Compound	Space group	Theory	Remark	Formation energy referenced to the Pm phases of Ge$_{5}$SiC$_{2}$ and Sn$_{5}$SiC$_{2}$ [meV per atom]
Sn$_{3}$Ge$_{2}$SiC$_{2}$	Pm	DFT (PBEsol)	doubtful: the cell and its end members may not have kept one structure	54.64